{"compound": "monoclinic ordered WS₀.₅Se₁.₅", "space_group": "P2/m, no. 10", "system": "+2% (001) biaxial strain", "method": "HSE06@PBE", "calculated band gap [eV]": 1.20}
{"compound": "trigonal ordered CdS₀.₇₅Se₀.₂₅", "space_group": "P3m1, no. 156", "method": "DFT (r2SCAN)", "elastic constant C33 [GPa]": 89.80, "elastic constant C44 [GPa]": 14.10, "Poisson's ratio (Hill average)": 0.371, "longitudinal speed of sound in a polycrystal [km/s]": 4.011, "transverse speed of sound in a polycrystal [km/s]": 1.816, "elastic Debye temperature [K]": 205.2}
{"compound": "tetragonal intermetallic AuGa₂", "space_group": "P4/mmm, no. 123", "method": "WC", "remark": "doubtful", "mean Fermi velocity [10⁵ m/s]": 9.694}
{"compound": "monoclinic ruthenium cobalt silicide (RuCoSi₂)", "space_group": "P2₁, no. 4", "system": "-2% (001) biaxial strain", "method": "DFT (PBEsol)", "net magnetic moment [μB/atom]": 0.00}
{"compound": "hexagonal K₅SCl₃", "space_group": "P-62m, no. 189", "method": "DFT (LDA)", "volume [Å³/atom]": 38.4}
{"compound": "PbSi5C2Ge4", "space_group": "Pm", "system": "on the lattice of SnSi5C2Ge4", "method": "PW91", "remark": "doubtful", "density of states within about 0.4 eV of the Fermi level [states/eV per atom]": 0.226}
{"compound": "tetragonal rubidium potassium manganese fluoride (RbKMnF₄)", "space_group": "I4mm, no. 107", "method": "DFT (LDA)", "net magnetic moment [μB/atom]": 0.71}
{"compound": "CuPt-ordered In₀.₅Ga₀.₅Sb", "space_group": "R3m, no. 160", "method": "PET-OMat-S (machine-learned potential)", "volume [Å³/atom]": 33.3}
{"compound": "Sb4Se2STe3", "space_group": "Cm", "system": "+4.5% biaxial strain in the (010) plane", "method": "DFT (PBEsol)", "volume [Å³/atom]": 30.0}
{"compound": "TaAs", "space_group": "F-43m", "method": "DFT (PBEsol)", "density of states within about 0.2 eV of the Fermi level [states/eV per atom]": 1.121, "mean Fermi velocity [10⁵ m/s]": 2.897, "energy relative to the I41md structure [meV/atom]": 1184}
{"compound": "YAlGa2N4", "space_group": "I-4", "method": "DFT (r2SCAN)", "volume [Å³/atom]": 12.6}
{"compound": "rock-salt KBr", "method": "DFT (r2SCAN)", "calculated band gap [eV]": 5.07, "lab value": "band gap = 7.4 eV (rock salt, mostly low-temperature values)"}
{"compound": "monoclinic scandium gallium oxide (ScGa₃O₆)", "space_group": "Cm, no. 8", "method": "GFN1-xTB (tight binding)", "volume [Å³/atom]": 10.8}
{"compound": "tetragonal intermetallic Fe₃Co₃Ni₄", "space_group": "P4mm, no. 99", "system": "uniaxial [001] strain of +2%", "method": "SevenNet-0 (machine-learned potential)", "volume [Å³/atom]": 11.0}
{"compound": "orthorhombic barium iron selenide (BaFe₂Se₃)", "space_group": "Cmcm, no. 63", "method": "DFT (PBEsol)", "formation energy [eV/atom]": -0.76}
{"compound": "hexagonal intermetallic Co₂RuCu", "space_group": "P-6m2, no. 187", "method": "DFT (PBE)", "density of states within about 0.2 eV of the Fermi level [states/eV per atom]": 0.980, "mean Fermi velocity [10⁵ m/s]": 3.160, "spin polarisation near the Fermi level [%]": -24.87, "largest spin moment on one atom [μB]": 1.266, "Drude plasma energy (mean over directions) [eV]": 5.492, "Drude plasma energy (in the basal plane) [eV]": 5.725}